Computed values

Calculations on the etch step (*Si)2(*SiH)SiF + H2O(g) → (*Si)(*SiH)SiF(OH) + *SiH (H2O breaking the Si-Si back bond) on Si(100)-(2×1), with one H on each dimer atom (1.18 nm² cell) with transition-state theory on r2SCAN+rVV10 (remark: this method missed its lab check on barriers) yield a log10 of the reaction rate per free site (s⁻¹) from the gas at 1 Torr and 25 °C of -14.5, a log10 of the reaction rate per free site (s⁻¹) from the gas at 1 Torr and 250 °C of -7.3, a log10 of the reaction rate per free site (s⁻¹) from the gas at 1 Torr and 600 °C of -3.3, a log10 k_ads→TS (s⁻¹) at 25 °C, adsorbed state as reactant of -10.1, a log10 k_ads→TS (s⁻¹) at 250 °C, adsorbed state as reactant of -0.9 and a log10 k_ads→TS (s⁻¹) at 600 °C, adsorbed state as reactant of 4.0.

Calculations on the etch step (*O)Si(CH3)3 + H2O(g) → *OH + Si(CH3)3(OH)(g) (H2O breaking the last Si-O back bond) on OH-terminated SiO2(101) (α-cristobalite, single silanols, 4.9 OH nm⁻²) (A_cell = 1.63 nm²) with transition-state theory on r2SCAN+rVV10 (remark: this method missed its lab check on barriers) yield a log10 of the reaction rate per free site in s⁻¹ from the gas phase at 1 Torr and 25 °C of -16.8, a log10 of the reaction rate per free site in s⁻¹ from the gas phase at 1 Torr and 250 °C of -9.2, a log10 of the reaction rate per free site in s⁻¹ from the gas phase at 1 Torr and 600 °C of -5.0, a log10 of the elementary-step rate constant in s⁻¹ from the adsorbed state at T = 25 °C of -15.9, a log10 of the elementary-step rate constant in s⁻¹ from the adsorbed state at T = 250 °C of -3.8 and a log10 of the elementary-step rate constant in s⁻¹ from the adsorbed state at T = 600 °C of 2.5.